Relaxed structures from a DFT study of ZrCl4 adsorbed on bare IrO2(110)

They can include metastable forms and reference structures, such as a clean host or a free molecule. Learned potentials proposed many of the starting structures, and made any amorphous part.

A slab (Cl4Ir36O72Zr), relaxed in r2SCAN+rVV10 with the first 36 atoms held:
113
Lattice="11.395 0 0 -4.3741 10.5221 0 0 0 30" pbc="T T F"
O 0 0 5
O 8.767 1.754 5
O 6.139 3.507 5
O 3.51 5.261 5
O 0.882 7.015 5
O -1.746 8.768 5
O 2.398 0.747 6.21
Ir 4.383 0.877 6.21
Ir 10.081 0.877 6.21
O 6.369 1.006 6.21
O -0.23 2.501 6.21
Ir 1.755 2.631 6.21
Ir 7.453 2.631 6.21
O 3.741 2.76 6.21
O 8.537 4.255 6.21
Ir -0.873 4.384 6.21
Ir 4.824 4.384 6.21
O 1.113 4.513 6.21
O 5.908 6.008 6.21
Ir 2.196 6.138 6.21
Ir 7.894 6.138 6.21
O -1.516 6.267 6.21
O 3.28 7.762 6.21
Ir -0.432 7.891 6.21
Ir 5.266 7.891 6.21
O 7.251 8.021 6.21
O 0.652 9.516 6.21
Ir -3.06 9.645 6.21
Ir 2.638 9.645 6.21
O 4.623 9.774 6.21
O 0 0 7.419
O 8.767 1.754 7.419
O 6.139 3.507 7.419
O 3.51 5.261 7.419
O 0.882 7.015 7.419
O -1.746 8.768 7.419
O 4.251 0.687 8.128
O 1.631 2.435 8.129
O -0.968 4.241 8.13
O 7.794 5.992 8.129
O 5.17 7.743 8.129
O 2.541 9.502 8.13
O 6.744 1.571 9.285
O 4.116 3.323 9.291
Ir 0.407 3.451 9.345
O 1.49 5.077 9.285
Ir 9.168 5.216 9.346
O -1.14 6.834 9.302
Ir 6.546 6.963 9.35
O 7.627 8.584 9.302
Ir 3.926 8.714 9.346
O 5.003 10.339 9.302
Ir 1.285 10.469 9.344
O 1.947 0.072 9.438
Ir 3.032 1.697 9.351
Ir 8.727 1.701 9.367
O -0.681 1.829 9.436
Ir 6.105 3.451 9.352
O 8.09 3.584 9.407
Ir 3.471 5.208 9.352
O 5.459 5.335 9.401
Ir 0.849 6.958 9.367
O 2.832 7.092 9.407
Ir -1.782 8.713 9.372
O 0.205 8.842 9.436
Ir 6.984 10.467 9.372
O 4.431 0.937 10.572
O 1.793 2.698 10.572
O -0.821 4.461 10.559
O 7.887 6.129 10.566
O 5.261 7.882 10.566
O 2.689 9.723 10.559
O 8.688 1.632 11.327
O 6.078 3.365 11.297
O 3.403 5.15 11.297
O 0.8 6.895 11.327
O -1.826 8.649 11.326
O 6.942 10.403 11.326
O 5.829 5.889 12.441
O 2.32 0.631 12.521
Ir 4.306 0.768 12.484
O -0.299 2.392 12.54
Ir 1.685 2.517 12.484
O 3.665 2.646 12.549
O 8.482 4.132 12.469
Ir -0.94 4.273 12.463
Ir 4.74 4.257 12.451
Ir 7.821 6.014 12.542
O 3.188 7.664 12.469
Ir 5.179 7.776 12.542
O 0.578 9.41 12.54
Ir 2.561 9.54 12.463
Ir 10.011 0.759 12.562
O 6.301 0.9 12.633
Ir 7.416 2.511 12.552
O 1.041 4.41 12.633
Ir 2.1 6.058 12.552
O -1.585 6.154 12.587
Ir -0.514 7.782 12.562
O 7.173 7.903 12.58
Ir -3.142 9.522 12.559
O 4.545 9.667 12.587
O 8.72 1.668 13.724
O 0.821 6.938 13.724
O -1.806 8.683 13.717
O 6.965 10.434 13.717
O 6.061 3.49 13.761
O 3.525 5.183 13.761
Cl 7.706 5.764 14.856
Cl 4.993 7.574 14.856
Zr 5.087 4.777 15.101
Cl 3.788 2.831 15.73
Cl 5.456 5.33 17.363

A slab (Cl4Ir36O72Zr), relaxed in r2SCAN+rVV10 with the first 36 atoms held:
113
Lattice="11.395 0 0 -4.3741 10.5221 0 0 0 30" pbc="T T F"
O 0 0 5
O 8.767 1.754 5
O 6.139 3.507 5
O 3.51 5.261 5
O 0.882 7.015 5
O -1.746 8.768 5
O 2.398 0.747 6.21
Ir 4.383 0.877 6.21
Ir 10.081 0.877 6.21
O 6.369 1.006 6.21
O -0.23 2.501 6.21
Ir 1.755 2.631 6.21
Ir 7.453 2.631 6.21
O 3.741 2.76 6.21
O 8.537 4.255 6.21
Ir -0.873 4.384 6.21
Ir 4.824 4.384 6.21
O 1.113 4.513 6.21
O 5.908 6.008 6.21
Ir 2.196 6.138 6.21
Ir 7.894 6.138 6.21
O -1.516 6.267 6.21
O 3.28 7.762 6.21
Ir -0.432 7.891 6.21
Ir 5.266 7.891 6.21
O 7.251 8.021 6.21
O 0.652 9.516 6.21
Ir -3.06 9.645 6.21
Ir 2.638 9.645 6.21
O 4.623 9.774 6.21
O 0 0 7.419
O 8.767 1.754 7.419
O 6.139 3.507 7.419
O 3.51 5.261 7.419
O 0.882 7.015 7.419
O -1.746 8.768 7.419
O 4.334 0.803 8.135
O 1.687 2.538 8.132
O -0.937 4.281 8.133
O 7.823 6.024 8.129
O 5.191 7.793 8.13
O 2.53 9.482 8.124
O 6.761 1.585 9.323
Ir 3.034 1.723 9.348
O 4.123 3.345 9.32
O 1.5 5.095 9.329
O -1.125 6.846 9.316
Ir 6.556 6.982 9.338
O 7.642 8.606 9.32
Ir 3.918 8.744 9.349
O 5.005 10.364 9.315
Ir 1.311 10.479 9.344
O 1.962 0.092 9.395
Ir 8.742 1.722 9.366
O -0.668 1.847 9.392
Ir 0.416 3.471 9.36
Ir 6.109 3.473 9.368
O 8.096 3.603 9.401
Ir 3.49 5.227 9.361
Ir 9.192 5.219 9.35
O 5.473 5.357 9.398
Ir 0.858 6.982 9.357
O 2.846 7.109 9.401
Ir -1.767 8.73 9.365
O 0.213 8.863 9.385
Ir 6.996 10.486 9.367
O 4.417 0.925 10.552
O 1.734 2.604 10.58
O -0.886 4.359 10.582
O 7.93 6.199 10.555
O 5.314 7.96 10.558
O 2.614 9.619 10.571
O 8.715 1.684 11.32
O 6.082 3.438 11.329
O 3.494 5.192 11.307
O 0.82 6.968 11.304
O -1.795 8.696 11.325
O 6.97 10.448 11.323
O 2.355 0.635 12.526
Ir 4.33 0.771 12.454
O 6.306 0.926 12.544
O -0.288 2.417 12.528
Ir 1.711 2.523 12.547
O 3.699 2.649 12.547
O 8.446 4.175 12.525
Ir 7.814 6.049 12.462
Ir 2.17 6.107 12.458
O -1.601 6.189 12.542
O 3.252 7.708 12.528
Ir 5.206 7.823 12.468
O 0.586 9.42 12.55
O 4.575 9.713 12.523
Ir 10.029 0.806 12.552
Ir 7.392 2.54 12.555
Ir -0.957 4.303 12.55
Ir 4.779 4.265 12.564
O 1.065 4.443 12.633
O 5.834 5.929 12.594
Ir -0.53 7.809 12.558
O 7.188 7.936 12.579
Ir -3.126 9.557 12.558
Ir 2.586 9.573 12.571
O 8.718 1.687 13.704
O 6.087 3.421 13.727
O -1.816 8.676 13.725
O 6.959 10.439 13.712
O 3.347 5.137 13.813
O 0.804 6.807 13.805
Zr 1.525 5.157 14.805
Cl 2.598 9.545 14.836
Cl 1.794 2.552 14.909
Cl -0.975 4.389 14.913
Cl 1.946 5.78 17.019

A slab (Cl4Ir36O72Zr), relaxed in rev-vdW-DF2 with the first 36 atoms held:
113
Lattice="11.4679 0 0 -4.4021 10.5894 0 0 0 30.192" pbc="T T F"
O 0 0 5.032
O 8.823 1.765 5.032
O 6.178 3.529 5.032
O 3.533 5.295 5.032
O 0.888 7.06 5.032
O -1.757 8.824 5.032
O 2.413 0.752 6.25
Ir 4.411 0.883 6.25
Ir 10.146 0.883 6.25
O 6.41 1.012 6.25
O -0.232 2.517 6.25
Ir 1.766 2.648 6.25
Ir 7.501 2.648 6.25
O 3.765 2.778 6.25
O 8.592 4.282 6.25
Ir -0.879 4.412 6.25
Ir 4.855 4.412 6.25
O 1.12 4.542 6.25
O 5.946 6.046 6.25
Ir 2.21 6.177 6.25
Ir 7.944 6.177 6.25
O -1.526 6.307 6.25
O 3.301 7.812 6.25
Ir -0.435 7.941 6.25
Ir 5.3 7.941 6.25
O 7.297 8.072 6.25
O 0.656 9.577 6.25
Ir -3.08 9.707 6.25
Ir 2.655 9.707 6.25
O 4.653 9.837 6.25
O 0 0 7.467
O 8.823 1.765 7.467
O 6.178 3.529 7.467
O 3.533 5.295 7.467
O 0.888 7.06 7.467
O -1.757 8.824 7.467
O 4.253 0.651 8.194
O 1.614 2.412 8.195
O -1.02 4.205 8.198
O 7.795 5.962 8.199
O 5.158 7.722 8.199
O 2.518 9.497 8.198
O 6.776 1.565 9.329
O 4.132 3.328 9.335
O 1.489 5.093 9.329
O -1.159 6.86 9.346
O 7.664 8.621 9.346
O 5.023 10.387 9.346
Ir 3.04 1.692 9.417
Ir 8.772 1.695 9.431
Ir 0.398 3.455 9.412
Ir 6.132 3.456 9.416
Ir 3.483 5.224 9.416
Ir 9.217 5.23 9.415
Ir 0.843 6.985 9.431
Ir 6.576 6.991 9.419
Ir -1.805 8.752 9.435
Ir 3.937 8.754 9.415
Ir 1.281 10.518 9.412
Ir 7.017 10.517 9.435
O 1.948 0.055 9.524
O -0.697 1.823 9.523
O 8.129 3.588 9.495
O 5.481 5.35 9.487
O 2.837 7.118 9.495
O 0.194 8.881 9.523
O 4.464 0.954 10.643
O 1.812 2.723 10.643
O -0.818 4.493 10.631
O 7.939 6.165 10.644
O 5.29 7.933 10.644
O 2.706 9.794 10.631
O 8.723 1.614 11.407
O 6.093 3.356 11.377
O 3.405 5.15 11.376
O 0.787 6.909 11.407
O -1.855 8.678 11.403
O 6.968 10.443 11.403
Ir 4.749 4.252 12.542
O 5.846 5.897 12.516
O 2.318 0.61 12.635
Ir 4.312 0.74 12.578
Ir 10.054 0.733 12.649
O -0.318 2.38 12.649
Ir 1.674 2.501 12.578
Ir 7.44 2.495 12.64
O 8.521 4.127 12.567
Ir -0.965 4.267 12.557
Ir 7.851 6.02 12.628
Ir 2.093 6.062 12.64
O 3.185 7.687 12.568
Ir -0.537 7.8 12.649
Ir 5.19 7.796 12.628
O 0.563 9.445 12.649
Ir -3.182 9.554 12.644
Ir 2.554 9.571 12.557
O 6.317 0.871 12.739
O 3.665 2.628 12.668
O 1.025 4.402 12.739
O -1.617 6.157 12.689
O 7.196 7.92 12.665
O 4.549 9.695 12.689
O 8.754 1.646 13.82
O 0.805 6.95 13.82
O -1.841 8.704 13.811
O 6.986 10.466 13.81
O 6.08 3.483 13.856
O 3.528 5.187 13.856
Cl 7.726 5.772 14.95
Cl 5.009 7.585 14.95
Zr 5.105 4.786 15.207
Cl 3.827 2.872 15.912
Cl 5.513 5.397 17.456

A slab (Cl4Ir36O72Zr), relaxed in vdW-DF2 with the first 36 atoms held:
113
Lattice="11.7722 0 0 -4.5189 10.8703 0 0 0 30.993" pbc="T T F"
O 0 0 5.166
O 9.057 1.812 5.166
O 6.342 3.623 5.166
O 3.626 5.435 5.166
O 0.911 7.247 5.166
O -1.804 9.058 5.166
O 2.477 0.772 6.416
Ir 4.528 0.906 6.416
Ir 10.415 0.906 6.416
O 6.58 1.039 6.416
O -0.238 2.584 6.416
Ir 1.813 2.718 6.416
Ir 7.7 2.718 6.416
O 3.865 2.851 6.416
O 8.82 4.396 6.416
Ir -0.902 4.529 6.416
Ir 4.984 4.529 6.416
O 1.15 4.662 6.416
O 6.104 6.207 6.416
Ir 2.269 6.341 6.416
Ir 8.155 6.341 6.416
O -1.566 6.474 6.416
O 3.389 8.019 6.416
Ir -0.446 8.152 6.416
Ir 5.44 8.152 6.416
O 7.491 8.287 6.416
O 0.674 9.831 6.416
Ir -3.161 9.964 6.416
Ir 2.725 9.964 6.416
O 4.776 10.098 6.416
O 0 0 7.665
O 9.057 1.812 7.665
O 6.342 3.623 7.665
O 3.626 5.435 7.665
O 0.911 7.247 7.665
O -1.804 9.058 7.665
O 4.387 0.699 8.418
O 1.677 2.507 8.418
O -1.028 4.346 8.421
O 8.022 6.151 8.423
O 5.315 7.957 8.423
O 2.604 9.777 8.421
O 6.96 1.612 9.595
O 4.245 3.422 9.601
O 1.532 5.234 9.595
O -1.185 7.049 9.612
O 7.872 8.857 9.611
O 5.16 10.67 9.612
Ir 3.126 1.745 9.675
Ir 9.009 1.749 9.684
Ir 0.413 3.555 9.67
Ir 6.3 3.556 9.671
O 8.35 3.693 9.741
Ir 3.58 5.371 9.671
Ir 9.466 5.38 9.674
O 5.633 5.502 9.733
Ir 0.872 7.178 9.685
Ir 6.757 7.186 9.68
O 2.92 7.316 9.741
Ir -1.846 8.992 9.69
Ir 4.049 8.993 9.674
Ir 1.321 10.805 9.67
Ir 7.209 10.806 9.69
O 2.007 0.067 9.768
O -0.709 1.882 9.768
O 0.206 9.126 9.768
O 4.573 0.965 10.937
O 1.851 2.781 10.937
O -0.851 4.596 10.927
O 8.148 6.325 10.937
O 5.428 8.14 10.937
O 2.767 10.037 10.927
O 8.965 1.676 11.719
O 6.267 3.462 11.684
O 3.507 5.304 11.684
O 0.822 7.109 11.719
O -1.89 8.928 11.712
O 7.166 10.741 11.712
Ir 4.439 0.778 12.926
Ir 1.73 2.586 12.926
O 8.759 4.251 12.925
Ir -0.979 4.398 12.906
Ir 4.888 4.384 12.877
O 6.013 6.07 12.862
O 3.279 7.908 12.925
Ir 2.633 9.842 12.906
O 2.392 0.644 12.996
Ir 10.333 0.769 13.001
O -0.315 2.461 13.011
Ir 7.653 2.576 12.995
O 3.776 2.718 13.013
Ir 2.157 6.244 12.995
Ir 8.072 6.197 12.978
O -1.646 6.338 13.039
Ir -0.541 8.025 13.002
Ir 5.339 8.02 12.978
O 7.4 8.149 13.01
O 0.589 9.713 13.011
Ir -3.254 9.825 12.994
O 4.681 9.972 13.039
O 6.497 0.912 13.095
O 1.063 4.538 13.095
O 8.996 1.704 14.196
O 0.835 7.149 14.196
O -1.88 8.949 14.184
O 7.181 10.757 14.183
O 6.23 3.604 14.255
O 3.652 5.325 14.255
Cl 7.951 5.949 15.361
Cl 5.157 7.814 15.361
Zr 5.209 4.865 15.643
Cl 3.918 2.933 16.373
Cl 5.646 5.52 17.909

A slab (Cl4Ir36O72Zr), relaxed in rev-vdW-DF2 with the first 36 atoms held:
113
Lattice="11.4679 0 0 -4.4021 10.5894 0 0 0 30.192" pbc="T T F"
O 0 0 5.032
O 8.823 1.765 5.032
O 6.178 3.529 5.032
O 3.533 5.295 5.032
O 0.888 7.06 5.032
O -1.757 8.824 5.032
O 2.413 0.752 6.25
Ir 4.411 0.883 6.25
Ir 10.146 0.883 6.25
O 6.41 1.012 6.25
O -0.232 2.517 6.25
Ir 1.766 2.648 6.25
Ir 7.501 2.648 6.25
O 3.765 2.778 6.25
O 8.592 4.282 6.25
Ir -0.879 4.412 6.25
Ir 4.855 4.412 6.25
O 1.12 4.542 6.25
O 5.946 6.046 6.25
Ir 2.21 6.177 6.25
Ir 7.944 6.177 6.25
O -1.526 6.307 6.25
O 3.301 7.812 6.25
Ir -0.435 7.941 6.25
Ir 5.3 7.941 6.25
O 7.297 8.072 6.25
O 0.656 9.577 6.25
Ir -3.08 9.707 6.25
Ir 2.655 9.707 6.25
O 4.653 9.837 6.25
O 0 0 7.467
O 8.823 1.765 7.467
O 6.178 3.529 7.467
O 3.533 5.295 7.467
O 0.888 7.06 7.467
O -1.757 8.824 7.467
O 4.294 0.707 8.204
O 1.62 2.443 8.203
O -1.01 4.2 8.204
O 7.816 5.969 8.196
O 5.16 7.752 8.198
O 2.499 9.471 8.192
O -1.15 6.859 9.347
O 5.019 10.4 9.348
O 6.785 1.567 9.356
Ir 3.036 1.702 9.418
Ir 8.778 1.703 9.428
O 4.128 3.336 9.351
Ir 0.399 3.463 9.431
Ir 6.128 3.466 9.431
O 1.49 5.095 9.361
Ir 3.493 5.231 9.421
Ir 9.229 5.224 9.419
Ir 0.845 6.997 9.419
Ir 6.58 6.996 9.406
O 7.673 8.631 9.351
Ir -1.796 8.756 9.428
Ir 3.927 8.77 9.417
Ir 1.3 10.519 9.414
Ir 7.023 10.524 9.43
O 1.956 0.06 9.496
O -0.694 1.825 9.491
O 8.126 3.595 9.501
O 5.488 5.361 9.496
O 2.845 7.124 9.498
O 0.196 8.889 9.483
O 4.465 0.955 10.625
O 7.993 6.262 10.627
O 5.362 8.023 10.628
O 1.746 2.613 10.661
O -0.897 4.386 10.663
O 2.625 9.667 10.653
O 8.736 1.643 11.396
O 6.089 3.413 11.408
O 3.482 5.176 11.383
O 0.795 6.961 11.381
O -1.837 8.701 11.404
O 6.984 10.463 11.4
Ir 4.327 0.726 12.545
Ir 2.154 6.098 12.543
O 2.344 0.594 12.621
Ir 10.063 0.763 12.635
O 6.313 0.881 12.649
O -0.317 2.389 12.605
Ir 1.694 2.493 12.636
Ir 7.408 2.509 12.64
O 8.471 4.159 12.619
Ir -0.994 4.286 12.638
Ir 7.83 6.039 12.556
O 3.246 7.708 12.623
Ir -0.564 7.809 12.643
Ir 5.209 7.822 12.561
O 0.559 9.434 12.639
Ir -3.177 9.568 12.644
O 4.575 9.722 12.632
O 3.694 2.613 12.655
Ir 4.778 4.245 12.65
O 1.04 4.423 12.731
O 5.842 5.921 12.69
O -1.648 6.18 12.65
O 7.199 7.933 12.692
Ir 2.573 9.585 12.665
O 8.747 1.654 13.797
O 6.101 3.4 13.822
O -1.854 8.689 13.82
O 6.979 10.467 13.805
O 3.337 5.118 13.903
O 0.778 6.801 13.895
Zr 1.504 5.141 14.9
Cl 2.576 9.548 14.941
Cl 1.766 2.53 15.009
Cl -0.998 4.365 15.013
Cl 1.925 5.761 17.119

A slab (Cl4Ir36O72Zr), relaxed in vdW-DF2 with the first 36 atoms held:
113
Lattice="11.7722 0 0 -4.5189 10.8703 0 0 0 30.993" pbc="T T F"
O 0 0 5.166
O 9.057 1.812 5.166
O 6.342 3.623 5.166
O 3.626 5.435 5.166
O 0.911 7.247 5.166
O -1.804 9.058 5.166
O 2.477 0.772 6.416
Ir 4.528 0.906 6.416
Ir 10.415 0.906 6.416
O 6.58 1.039 6.416
O -0.238 2.584 6.416
Ir 1.813 2.718 6.416
Ir 7.7 2.718 6.416
O 3.865 2.851 6.416
O 8.82 4.396 6.416
Ir -0.902 4.529 6.416
Ir 4.984 4.529 6.416
O 1.15 4.662 6.416
O 6.104 6.207 6.416
Ir 2.269 6.341 6.416
Ir 8.155 6.341 6.416
O -1.566 6.474 6.416
O 3.389 8.019 6.416
Ir -0.446 8.152 6.416
Ir 5.44 8.152 6.416
O 7.491 8.287 6.416
O 0.674 9.831 6.416
Ir -3.161 9.964 6.416
Ir 2.725 9.964 6.416
O 4.776 10.098 6.416
O 0 0 7.665
O 9.057 1.812 7.665
O 6.342 3.623 7.665
O 3.626 5.435 7.665
O 0.911 7.247 7.665
O -1.804 9.058 7.665
O 4.431 0.761 8.427
O 1.69 2.547 8.429
O -1.01 4.351 8.43
O 8.049 6.165 8.42
O 5.325 7.997 8.421
O 2.594 9.766 8.417
O 6.976 1.624 9.625
O 4.249 3.441 9.62
O 1.541 5.248 9.631
O -1.17 7.057 9.617
O 7.887 8.876 9.621
O 5.163 10.692 9.619
O 2.021 0.081 9.738
Ir 3.128 1.766 9.678
Ir 9.024 1.767 9.684
O -0.699 1.894 9.735
Ir 0.424 3.575 9.693
Ir 6.302 3.577 9.685
O 8.355 3.71 9.742
Ir 3.599 5.388 9.674
Ir 9.487 5.38 9.679
O 5.647 5.523 9.734
Ir 0.879 7.201 9.672
Ir 6.766 7.2 9.664
O 2.933 7.333 9.736
Ir -1.831 9.006 9.682
Ir 4.043 9.023 9.676
O 0.215 9.144 9.724
Ir 1.348 10.816 9.673
Ir 7.221 10.821 9.685
O 4.578 0.971 10.919
O 8.197 6.418 10.921
O 5.497 8.227 10.922
O 2.703 9.938 10.946
O 1.801 2.698 10.957
O -0.911 4.516 10.958
O 8.992 1.722 11.704
O 6.272 3.538 11.718
O 3.599 5.349 11.688
O 0.84 7.181 11.685
O -1.863 8.964 11.715
O 7.192 10.774 11.708
Ir 4.466 0.781 12.893
Ir 8.062 6.237 12.905
Ir 2.24 6.302 12.871
Ir 5.373 8.065 12.909
O 2.431 0.642 12.977
Ir 10.354 0.818 12.984
O 6.505 0.941 13
O -0.303 2.486 12.962
Ir 1.762 2.593 12.984
Ir 7.629 2.611 12.991
O 3.818 2.719 13.004
O 8.716 4.304 12.977
Ir -0.998 4.434 12.986
Ir 4.933 4.392 13.003
O -1.667 6.381 13
O 3.358 7.949 12.97
Ir -0.557 8.054 12.996
O 7.414 8.181 13.048
O 0.595 9.722 13.001
Ir -3.237 9.859 12.997
Ir 2.667 9.875 13.02
O 4.723 10.016 12.982
O 1.094 4.58 13.108
O 6.023 6.113 13.052
O 9.002 1.732 14.169
O 6.283 3.523 14.196
O -1.88 8.953 14.195
O 7.188 10.78 14.178
O 3.431 5.314 14.295
O 0.853 7.012 14.287
Zr 1.582 5.334 15.318
Cl 1.857 2.664 15.436
Cl -0.979 4.545 15.439
Cl 2.677 9.844 15.353
Cl 1.995 5.966 17.568
